With HSE06, we obtain for a Ge dangling bond (backed by two Ge and one O) with added SH near the interface of HfO2 on Ge(001) (0.3 Å into the Ge from interface 2, the lower (001) face of Ge against HfO2) (remark: one site in one model; shallow levels aren't counted; a lower structure may be missing; the passivant also bonds to other atoms; a nearby site is lower; a lower state of another sort isn't counted) a stable charge with the Fermi level at the VBM of Ge of 2 e and a stable charge with the Fermi level at the CBM of Ge of 0.00 e.

With HISS, we obtain for a regular Ge-Ge bond plus H near the nitrided-GeO<sub>2</sub>-on-Ge(001) interface (1.1 Å from interface 2 on the Ge side) (remark: one site in one model; shallow levels aren't counted; the passivant doesn't stay bonded at the defect; the defect moves or rebonds away from this site; its depth differs with its charge) a stable charge with the Fermi level at the VBM of Ge of 1 e and a stable charge with the Fermi level at the CBM of Ge of -1 e.